Calculated properties

According to r2SCAN, ErRhSn [P-62m, hexagonal] (remark: metallic, and in good metals electrons carry most of the heat) has a ratio of bulk modulus to shear modulus of 2.52, a longitudinal wave speed cL of 4.18 km s⁻¹, a speed of sound (transverse waves) of 2.13 km s⁻¹, an average sound velocity of 2.39 km s⁻¹, a Debye temperature TD of 260 K and an amorphous limit of the lattice thermal conductivity of 0.63 W/m·K.
At the r2SCAN level, Ca7MgZn2 [I4/mmm, tetragonal] (remark: metallic, and in good metals electrons carry most of the heat) shows a ratio of bulk modulus to shear modulus of 2.13, a longitudinal wave speed cL of 4.24 km s⁻¹, a speed of sound (transverse waves) of 2.28 km s⁻¹, an average sound velocity of 2.54 km s⁻¹, a Debye temperature TD of 233 K and an amorphous limit of the lattice thermal conductivity of 0.46 W/m·K.
At the r2SCAN level, ScCo3Al2 [P-3m1, trigonal] (remark: metallic, and in good metals electrons carry most of the heat) shows a ratio of bulk modulus to shear modulus of 1.40, a longitudinal wave speed cL of 6.56 km s⁻¹, a speed of sound (transverse waves) of 3.97 km s⁻¹, an average sound velocity of 4.39 km s⁻¹, a Debye temperature TD of 561 K and an amorphous limit of the lattice thermal conductivity of 1.5 W/m·K.
According to r2SCAN, Ge2P2S6 [P2_1/c, monoclinic] has a ratio of bulk modulus to shear modulus of 1.50, a longitudinal wave speed cL of 3.64 km s⁻¹, a speed of sound (transverse waves) of 2.16 km s⁻¹, an average sound velocity of 2.39 km s⁻¹, a Debye temperature TD of 250 K and an amorphous limit of the lattice thermal conductivity of 0.55 W/m·K.
According to r2SCAN, Ti8C5O3 [R-3m, rhombohedral] (remark: metallic, and in good metals electrons carry most of the heat) has a ratio of bulk modulus to shear modulus of 1.45, a longitudinal wave speed cL of 9.69 km s⁻¹, a speed of sound (transverse waves) of 5.80 km s⁻¹, an average sound velocity of 6.42 km s⁻¹, a Debye temperature TD of 888 K and an amorphous limit of the lattice thermal conductivity of 2.6 W/m·K.
According to r2SCAN, Ba8Mg2Au [C2/m, monoclinic] (remark: metallic, and in good metals electrons carry most of the heat) has a ratio of bulk modulus to shear modulus of 1.85, a longitudinal wave speed cL of 2.29 km s⁻¹, a speed of sound (transverse waves) of 1.28 km s⁻¹, an average sound velocity of 1.43 km s⁻¹, a Debye temperature TD of 117 K and an amorphous limit of the lattice thermal conductivity of 0.20 W/m·K.
At the r2SCAN level, HoIn3 [Pm-3m, cubic] (remark: metallic, and in good metals electrons carry most of the heat) shows a ratio of bulk modulus to shear modulus of 2.30, a longitudinal wave speed cL of 3.36 km s⁻¹, a speed of sound (transverse waves) of 1.76 km s⁻¹, an average sound velocity of 1.97 km s⁻¹, a Debye temperature TD of 203 K and an amorphous limit of the lattice thermal conductivity of 0.46 W/m·K.
At the r2SCAN level, Ca3Cu7Zn2 [R-3m] (remark: metallic, and in good metals electrons carry most of the heat) shows a ratio of bulk modulus to shear modulus of 3.14, a longitudinal wave speed cL of 4.40 km s⁻¹, a speed of sound (transverse waves) of 2.08 km s⁻¹, an average sound velocity of 2.34 km s⁻¹, a Debye temperature TD of 275 K and an amorphous limit of the lattice thermal conductivity of 0.74 W/m·K.
At the r2SCAN level, Zr5Ru4Pt [P4/mmm] (remark: metallic, and in good metals electrons carry most of the heat) shows a ratio of bulk modulus to shear modulus of 3.32, a longitudinal wave speed cL of 5.14 km s⁻¹, a speed of sound (transverse waves) of 2.38 km s⁻¹, an average sound velocity of 2.68 km s⁻¹, a Debye temperature TD of 307 K and an amorphous limit of the lattice thermal conductivity of 0.81 W/m·K.
According to r2SCAN+U, MnTi(PO4)2 [R3] has a ratio of bulk modulus to shear modulus of 2.21, a longitudinal wave speed cL of 7.72 km s⁻¹, a speed of sound (transverse waves) of 4.10 km s⁻¹, an average sound velocity of 4.58 km s⁻¹, a Debye temperature TD of 588 K and an amorphous limit of the lattice thermal conductivity of 1.6 W/m·K.
At the r2SCAN level, MgPd3In3 [R-3m, rhombohedral] (remark: metallic, and in good metals electrons carry most of the heat) shows a ratio of bulk modulus to shear modulus of 2.92, a longitudinal wave speed cL of 4.24 km s⁻¹, a speed of sound (transverse waves) of 2.06 km s⁻¹, an average sound velocity of 2.31 km s⁻¹, a Debye temperature TD of 258 K and an amorphous limit of the lattice thermal conductivity of 0.65 W/m·K.
According to r2SCAN, Y3Mg3Ag2Au [P-62m] (remark: metallic, and in good metals electrons carry most of the heat) has a ratio of bulk modulus to shear modulus of 3.27, a longitudinal wave speed cL of 3.94 km s⁻¹, a speed of sound (transverse waves) of 1.83 km s⁻¹, an average sound velocity of 2.07 km s⁻¹, a Debye temperature TD of 215 K and an amorphous limit of the lattice thermal conductivity of 0.52 W/m·K.